Crystal	Space group	Functional	Result
CrKF6	R-3	r2SCAN+U	mean Bader basin volume V_Bader of K 18.9 Å^3; mean Bader basin volume V_Bader of Cr 5.7 Å^3; mean Bader basin volume V_Bader of F 14.2 Å^3
ScBeLa3S7	P63	DFT (r2SCAN)	mean Bader basin volume V_Bader of La 21.3 Å^3; mean Bader basin volume V_Bader of Be 2.1 Å^3; mean Bader basin volume V_Bader of Sc 9.6 Å^3; mean Bader basin volume V_Bader of S 28.8 Å^3
Ga3Pd2Sc2Ge	Cm	DFT (r2SCAN)	mean Bader basin volume V_Bader of Sc 11.6 Å^3; mean Bader basin volume V_Bader of Pd 20.6 Å^3; mean Bader basin volume V_Bader of Ga 16.8 Å^3; mean Bader basin volume V_Bader of Ge 19.1 Å^3
Ga8CoMg2	P4/mmm	DFT (r2SCAN)	mean Bader basin volume V_Bader of Mg 6.0 Å^3; mean Bader basin volume V_Bader of Co 13.9 Å^3; mean Bader basin volume V_Bader of Ga 19.6 Å^3
Cr3RbO5	C2/m	r2SCAN+U	mean Bader basin volume V_Bader of Rb 21.2 Å^3; mean Bader basin volume V_Bader of Cr 7.8 Å^3; mean Bader basin volume V_Bader of O 12.1 Å^3
Al6NbTi	P4/mmm	DFT (r2SCAN)	mean Bader basin volume V_Bader of Ti 12.1 Å^3; mean Bader basin volume V_Bader of Nb 20.5 Å^3; mean Bader basin volume V_Bader of Al 15.5 Å^3
Al7Mg2Sr3	R-3m	DFT (r2SCAN)	mean Bader basin volume V_Bader of Sr 20.1 Å^3; mean Bader basin volume V_Bader of Mg 8.2 Å^3; mean Bader basin volume V_Bader of Al 28.6 Å^3
C8H16FeN4Na2O4S2	P21/c	r2SCAN+rVV10	mean Bader basin volume V_Bader of S 10.6 Å^3
FeZnF5	P-1	r2SCAN+U	mean Bader basin volume V_Bader of Zn 9.1 Å^3; mean Bader basin volume V_Bader of Fe 7.2 Å^3; mean Bader basin volume V_Bader of F 14.3 Å^3
PtAu2Sn3	R-3c	DFT (r2SCAN)	mean Bader basin volume V_Bader of Pt 23.4 Å^3; mean Bader basin volume V_Bader of Au 23.0 Å^3; mean Bader basin volume V_Bader of Sn 20.6 Å^3
CoSi	P21/c	DFT (r2SCAN)	mean Bader basin volume V_Bader of Co 11.1 Å^3; mean Bader basin volume V_Bader of Si 10.0 Å^3
KIn(C2O4)2·4H2O	I41/a	r2SCAN+rVV10	mean Bader basin volume V_Bader of K 19.0 Å^3; mean Bader basin volume V_Bader of In 11.1 Å^3; mean Bader basin volume V_Bader of H 2.0 Å^3; mean Bader basin volume V_Bader of C 5.3 Å^3; mean Bader basin volume V_Bader of O 16.6 Å^3
Rb2AgSrI5	Cmc21	r2SCAN+rVV10	mean Bader basin volume V_Bader of Rb 29.4 Å^3; mean Bader basin volume V_Bader of Ag 25.1 Å^3; mean Bader basin volume V_Bader of Sr 20.4 Å^3; mean Bader basin volume V_Bader of I 53.0 Å^3
ScMgCsS3	Cmcm	r2SCAN+rVV10	mean Bader basin volume V_Bader of Cs 36.5 Å^3; mean Bader basin volume V_Bader of Mg 5.7 Å^3; mean Bader basin volume V_Bader of Sc 10.5 Å^3; mean Bader basin volume V_Bader of S 34.0 Å^3
AmNa3F8	I4/mmm	DFT (r2SCAN)	mean Bader basin volume V_Bader of Na 8.0 Å^3; mean Bader basin volume V_Bader of Am 13.7 Å^3; mean Bader basin volume V_Bader of F 14.6 Å^3
HfKPS5	C2/m	r2SCAN+rVV10	mean Bader basin volume V_Bader of K 22.8 Å^3; mean Bader basin volume V_Bader of Hf 12.4 Å^3; mean Bader basin volume V_Bader of P 10.2 Å^3; mean Bader basin volume V_Bader of S 32.0 Å^3
Sn3Ag2Ba3	Cmcm	DFT (r2SCAN)	mean Bader basin volume V_Bader of Ba 30.5 Å^3; mean Bader basin volume V_Bader of Ag 29.7 Å^3; mean Bader basin volume V_Bader of Sn 40.5 Å^3
Cu5Pd6Co	Immm	DFT (r2SCAN)	mean Bader basin volume V_Bader of Co 10.6 Å^3; mean Bader basin volume V_Bader of Pd 15.7 Å^3; mean Bader basin volume V_Bader of Cu 10.9 Å^3
ZnPb2O2Br2	C2/m	r2SCAN+rVV10	mean Bader basin volume V_Bader of Pb 23.3 Å^3; mean Bader basin volume V_Bader of Zn 11.1 Å^3; mean Bader basin volume V_Bader of O 13.4 Å^3; mean Bader basin volume V_Bader of Br 32.0 Å^3
Al2Cu3La	Cmmm	DFT (r2SCAN)	mean Bader basin volume V_Bader of La 21.4 Å^3; mean Bader basin volume V_Bader of Cu 17.3 Å^3; mean Bader basin volume V_Bader of Al 13.8 Å^3
Ir4RhLa2Ge3	P-4m2	DFT (r2SCAN)	mean Bader basin volume V_Bader of La 20.0 Å^3; mean Bader basin volume V_Bader of Rh 17.0 Å^3; mean Bader basin volume V_Bader of Ir 21.5 Å^3; mean Bader basin volume V_Bader of Ge 14.6 Å^3
MnP-type PtGe	Pnma	DFT (r2SCAN)	mean Bader basin volume V_Bader of Pt 19.1 Å^3; mean Bader basin volume V_Bader of Ge 13.7 Å^3
CuYCaSe3	Cmcm	DFT (r2SCAN)	mean Bader basin volume V_Bader of Ca 14.5 Å^3; mean Bader basin volume V_Bader of Y 14.8 Å^3; mean Bader basin volume V_Bader of Cu 14.4 Å^3; mean Bader basin volume V_Bader of Se 32.0 Å^3
ZnNiP	F-43m	DFT (r2SCAN)	mean Bader basin volume V_Bader of Ni 11.3 Å^3; mean Bader basin volume V_Bader of Zn 11.3 Å^3; mean Bader basin volume V_Bader of P 17.8 Å^3
LiNaB4O7	Fdd2	DFT (r2SCAN)	mean Bader basin volume V_Bader of Na 8.2 Å^3; mean Bader basin volume V_Bader of Li 3.2 Å^3; mean Bader basin volume V_Bader of B 1.4 Å^3; mean Bader basin volume V_Bader of O 14.6 Å^3
VFeTe2	Pmna	r2SCAN+rVV10	mean Bader basin volume V_Bader of Fe 12.8 Å^3; mean Bader basin volume V_Bader of V 12.1 Å^3; mean Bader basin volume V_Bader of Te 35.0 Å^3
GaRu6Hf5	Immm	DFT (r2SCAN)	mean Bader basin volume V_Bader of Hf 12.5 Å^3; mean Bader basin volume V_Bader of Ru 19.9 Å^3; mean Bader basin volume V_Bader of Ga 13.6 Å^3
GaLaOSe2	Pca21	DFT (r2SCAN)	mean Bader basin volume V_Bader of La 20.2 Å^3; mean Bader basin volume V_Bader of Ga 13.7 Å^3; mean Bader basin volume V_Bader of O 13.6 Å^3; mean Bader basin volume V_Bader of Se 31.4 Å^3
Pt2MoGe2Si	Pmc21	DFT (r2SCAN)	mean Bader basin volume V_Bader of Mo 14.8 Å^3; mean Bader basin volume V_Bader of Pt 19.5 Å^3; mean Bader basin volume V_Bader of Ge 14.1 Å^3; mean Bader basin volume V_Bader of Si 11.2 Å^3
Pt3Pd4Mg	C2/m	DFT (r2SCAN)	mean Bader basin volume V_Bader of Mg 5.2 Å^3; mean Bader basin volume V_Bader of Pd 15.7 Å^3; mean Bader basin volume V_Bader of Pt 17.7 Å^3
RhNbTe4	Pmn21	r2SCAN+rVV10	mean Bader basin volume V_Bader of Rh 17.1 Å^3; mean Bader basin volume V_Bader of Nb 14.9 Å^3; mean Bader basin volume V_Bader of Te 31.6 Å^3
Zn2Ni4Mn2C	I4/mmm	DFT (r2SCAN)	mean Bader basin volume V_Bader of Mn 10.5 Å^3; mean Bader basin volume V_Bader of Ni 12.0 Å^3; mean Bader basin volume V_Bader of Zn 12.2 Å^3; mean Bader basin volume V_Bader of C 8.6 Å^3